DFT results

[OFR2] K3CrO8 (I-42m), neutral Li interstitial, 24-atom cell, from the pure elements (remark: doubtful: it includes the strain energy of another functional's geometry): E_f = -0.65 eV
[HSE06] PbSnS2 (P1), P substituting for S (site 2 of 6), 1 in 12 (remark: doubtful: this method may have relaxed the cell to another structure than the given one): computed HOMO-LUMO energy gap ΔE_HL = 0.000 eV
[PBEsol] InCdAgS3 (Cm), (010) facet, 6.1 Å thin film: computed energy band gap = 1.25 eV
[PBEsol] Al3Zn5La2 (P-4m2), neutral Al vacancy (4-fold site), periodic cell with 40 atoms: electronic density of states near the Fermi level (within about 0.4 eV) = 0.520 states/eV per atom
[OFR2] ZnCa2NAs (P4/mmm): electronic density of states near the Fermi level (within about 0.4 eV) = 0.110 states/eV per atom
[HSE06] CmCd3O4 (Pm-3m): volume per atom = 14.3 Å^3/atom
[vdW-DF-cx] Bi2Si3O9 (P63/m) (remark: doubtful: it includes the strain energy of another functional's geometry): heat of formation = -2.38 eV per atom
[AM05] CrMo2WN4 (P3m1), C at the N position (site 5 of 8), dopant: C, 12.5% (remark: doubtful: the average over energy may be far from the value at the Fermi level itself, and can even change the other way): electronic density of states near the Fermi level (within about 0.4 eV) = 0.438 states/eV per atom
[MACE-MPA-0 (machine-learned potential)] Rh2Cr (P-62m): volume per atom = 13.3 Å^3/atom
[HSE03] CrP2 (C2/m), (100) surface, 17.6 Å film: electron work function = 4.64 eV
[PET-MAD-S 1.6 (machine-learned potential)] HfTi5Nb2N8 (I4/mmm), neutral N vacancy (next to 1 Hf, 2 Nb and 3 Ti), 32-atom cell, from the pure elements: E_f = 1.95 eV
[BEEF-vdW] Mn7Nb6 (R-3m): electronic density of states near the Fermi level (within about 0.4 eV) = 1.352 states/eV per atom